Calculated properties

SevenNet-l3i5 (machine-learned potential) run on gold tin antimonide AuSnSb (P3m1) finished: formation energy = -0.09 eV/atom
PBEsol+SOC run on intermetallic RhCu (I4_1/amd) finished: density of states within about 0.2 eV of the Fermi level = 1.347 states/eV per atom
DFT-PBEsol run on Nb2BAs (P6_3/mmc) finished: volume = 14.5 Å³/atom
HSE06+BSE run on beryllium peroxide (Pa-3), biaxially strained by +2% in the (001) plane finished: binding energy of the lowest direct exciton = 1.922 eV, refractive index at 589 nm with excitons = 1.907
r2SCAN+rVV10 run on 2H-vanadium disulfide (P6_3/mmc) finished: density = 3.595 g/cm³, mean distance to the nearest neighbour = 2.356 Å, lattice constant a = 3.174 Å, lattice constant c = 12.18 Å, mean distance from the S site to its 3 nearest neighbours = 2.356 Å
DFT (LDA) run on cinnabar (mercury sulfide) (P3_221), +1.5% shear, axes [0001] and [1-100] finished: calculated band gap = 0.60 eV; vs experiment: unstrained HgS (cinnabar (alpha), P3121): band gap 2.1 eV (direct)
revTPSS run on In3AlN3As (Cm), on the lattice of In3AlN3P (remark: doubtful: the gap is so narrow that the bands may be crossed or inverted) finished: calculated smallest direct gap = 0.171 eV
DFT-PBEsol run on Li2HgSnSeTe3 (Cm), +0.8% strain applied along the [010] axis finished: calculated band gap = 0.43 eV
DFT-HSE06 run on AgBi2PO6 (P2/m) finished: density = 7.726 g/cm³, mean distance to the nearest neighbour = 2.075 Å, lattice constant a = 3.929 Å, lattice constant b = 5.399 Å, lattice constant c = 6.647 Å, β of the conventional cell = 95.66 °
DFT-PBEsol run on intermetallic NiAg4Sn (C2/m) finished: formation energy = 0.06 eV/atom
DFT-r2SCAN run on Cs2Te5 (C2/m), on the lattice of Rb2Te5 finished: lowest optical phonon at the zone centre (negative if imaginary) = 35.74 cm⁻¹
SevenNet-l3i5 (machine-learned potential) run on magnesium thorium sulfide Mg2ThS4 (Cmmm) finished: volume = 23.0 Å³/atom
WC run on ordered TaIn0.5Al0.5 (I-4m2) finished: density of states within about 0.2 eV of the Fermi level = 0.605 states/eV per atom, mean Fermi velocity = 4.120 10⁵ m/s
DFT-r2SCAN run on tungsten aluminum boride MAB phase finished: phonon-limited resistivity at 300 K = 19.8 μΩ cm
DFT-r2SCAN run on AlN (F-43m), +0.75% uniaxial strain along [111] finished: lowest optical phonon at the zone centre (negative if imaginary) = 658.2 cm⁻¹, mean lattice thermal conductivity at 300 K = 298.1 W/(m K), lattice thermal conductivity across the c axis at 300 K = 300.1 W/(m K), lattice thermal conductivity along the c axis at 300 K = 294.1 W/(m K), mean lattice thermal conductivity at 300 K with a single isotope of each element = 298.6 W/(m K); vs experiment: unstrained AlN (P63mc): thermal conductivity 260 W/(m K) (substrate ceramic); unstrained AlN (hexagonal, P63mc): thermal conductivity 285 W/(m K); unstrained AlN (phase not stated): thermal conductivity 185 W/(m K) (ceramic, sintered with 5% YF3, yttrium aluminate second phase)
r2SCAN+rVV10 run on SnSe (P3m1) finished: density = 5.385 g/cm³, mean distance to the nearest neighbour = 2.744 Å, lattice constant a = 3.921 Å, lattice constant c = 4.579 Å, mean distance from the Sn site to its 3 nearest neighbours = 2.744 Å; vs experiment: SnSe (orthorhombic, Pnma): density 6.18 g/cm³
DFT-r2SCAN run on cobalt disilicide (I4/mcm), under 6 GPa pressure finished: lowest optical phonon at the zone centre (negative if imaginary) = 184.7 cm⁻¹
PET-OMat-S (machine-learned potential) run on intermetallic NbPd5Zn (P4/mmm) finished: bulk modulus = 144 GPa
DFT (LDA) run on gallium aluminum selenide GaAlSe3 (R3c) finished: volume = 20.3 Å³/atom
DFT-PBEsol run on ScInY2N4 (Cm) finished: volume = 13.1 Å³/atom
PBEsol+DMFT run on beryllium silver titanium sulfide BeAg2TiS4 (I-42m), -2% strain applied along the [100] axis finished: largest lasting moment of a d shell in the paramagnet = 0.028 μB, largest instantaneous moment of a d shell = 1.468 μB
BEEF-vdW run on intermetallic Ru2Pt3 (R-3m) finished: density of states within about 0.2 eV of the Fermi level = 1.125 states/eV per atom
DFT-PBEsol run on magnesium zinc oxide MgZn2O3 (Cc) finished: mean electronic relative permittivity = 4.191, long-wavelength refractive index (mean over directions) = 2.047
DFT (LDA) run on GaTaO4 (I41md) finished: mean electron effective mass = 0.84 m_e
DFT-HSE06 run on strontium titanium vanadium oxide SrTiV2O8 (P-3m1) finished: calculated band gap = 3.83 eV
DFT-PBEsol run on intermetallic Nb2Co (I4/mcm) (remark: without LO-TO splitting) finished: highest zone-center phonon frequency = 322 cm-1
SevenNet-l3i5 (machine-learned potential) run on LaAlF6 (R-3) finished: shear modulus (Hill average) = 13.21 GPa, Young's modulus (Hill average) = 28.23 GPa, elastic constant C11 = 29.12 GPa, elastic constant C12 = -10.67 GPa, elastic constant C13 = 9.02 GPa, elastic constant C33 = 40.12 GPa
DFT-r2SCAN run on Cu2B2S3Se (C2) finished: static dielectric constant = 9.3
DFT (LDA) run on intermetallic Nb2CrMn (Fm-3m), uniaxially strained by +2% along [001], zero transverse strain finished: density of states within about 0.2 eV of the Fermi level = 0.799 states/eV per atom, mean Fermi velocity = 3.999 10⁵ m/s, energy relative to the unstrained cell = 7.150 meV/atom, uniaxial stress, positive in tension = 8.350 GPa
DFT-PBEsol run on Li6Au2IBr3 (C2) finished: mean electronic relative permittivity = 5.513, long-wavelength refractive index (mean over directions) = 2.348
LAK run on ordered Zr0.5Ti0.5W2 (F-43m) finished: volume = 18.2 Å³/atom
DFT-r2SCAN run on beryllium oxide (P4_2/mnm), biaxially strained by +1.2% in the (001) plane finished: lattice constant a = 4.667 Å, lattice constant c = 2.672 Å, density = 2.854 g/cm³, mean distance to the nearest neighbour = 1.619 Å, shortest distance from O to its first shell of neighbours = 1.619 Å, longest distance from O to its first shell of neighbours = 1.688 Å; vs experiment: unstrained BeO (rutile, P42/mnm): density 2.69 g/cm³ (high-temperature form, above about 2050 C); unstrained BeO (β, P42/mnm): a = 4.75, c = 2.74 Å